Computed values

rhombohedral BaMg2V2O8 [R-3, rhombohedral]; HSE06; calculated smallest direct band-gap energy E_g,dir: 5.41 eV; calculated band gap with SOC: 5.32 eV
Ce2CdN2Te2 [P42/nmc]; r2SCAN; mean atomic volume: 23.6 Å3/atom
AlSiPS [P3m1]; r²SCAN+rVV10; heat of formation: -0.59 eV per atom
tetragonal ScRu4B4 [I41/acd, tetragonal]; r2SCAN; average Bader volume per Sc atom: 10.4 Å3; average Bader volume per Ru atom: 14.8 Å3; average Bader volume per B atom: 7.7 Å3
tetragonal KBiF6 [P42/mcm, tetragonal]; r2SCAN; density-of-states mass of conduction electrons: 1.4 m₀; effective density of states at the conduction band edge at room temperature: 4.3e+19 cm⁻³; ΔE to next CB: 0.21 eV; m_h*: 15 m₀; m_h* (DOS): 13 m₀; hole effective density of states (Nv) at room temperature: 1.2e+21 cm⁻³
Co2RhTa4Se12 [C2/m]; r²SCAN+rVV10; density of states at the Fermi energy including spin-orbit interaction: 0.15 per eV per atom
tetragonal Y2ScPt7P3 [I-4m2, tetragonal]; r2SCAN; average Bader volume per Y atom: 14.3 Å3; average Bader volume per Sc atom: 9.4 Å3; average Bader volume per Pt atom: 20.1 Å3; average Bader volume per P atom: 14.4 Å3
monoclinic TlNiCo3O8 [C2/m, monoclinic]; r²SCAN+U; heat of formation: -0.98 eV per atom
Ta2MnPd9 [P4/mmm]; r2SCAN; heat of formation: -0.46 eV per atom
orthorhombic Sc3AlSe6 [Cmc21, orthorhombic]; HSE06; calculated electronic band gap: 2.15 eV
triclinic CuMn2Fe3(PO4)6 [P1, triclinic]; r²SCAN+U; P–O nearest-neighbor distance: 1.50 Å; Cu–O nearest-neighbor distance: 1.89 Å; Fe–O nearest-neighbor distance: 1.89 Å; Mn–O nearest-neighbor distance: 1.96 Å
monoclinic C4H16As2N2O8 [P21/c, monoclinic]; r²SCAN+rVV10; H–O nearest-neighbor distance: 1.01 Å; H–N nearest-neighbor distance: 1.05 Å; C–H nearest-neighbor distance: 1.09 Å; As–O nearest-neighbor distance: 1.66 Å
monoclinic C13H14Co [Pc, monoclinic]; r²SCAN+rVV10; average Bader volume per Co atom: 10.8 Å3; average Bader volume per C atom: 9.8 Å3; average Bader volume per H atom: 6.4 Å3
monoclinic K2ZrI4Cl2 [C2/m, monoclinic]; r²SCAN+rVV10 shifted to the HSE06 gap; calculated absorption onset energy minus bandgap: 0.28 eV; photon energy hν at the 10 per micron onset of direct absorption: 3.03 eV; direct optical absorption coefficient α at λ = 589 nm: 0.00 per μm; theoretical maximum power conversion efficiency of a 0.5 μm thick solar cell from direct absorption: 6.3 %
Ti2CrCoIr2Ga2 [P-4m2]; r2SCAN; modulus of rigidity: 96.5 GPa; Young's modulus: 248 GPa; Poisson's ratio σ: 0.29; density ρ: 10.9 g/cm3; inverse volume compressibility: 193 GPa; A_U: 0.92
trigonal SrBiTaO6 [P-31c, trigonal]; r2SCAN; mean atomic volume: 15.3 Å3/atom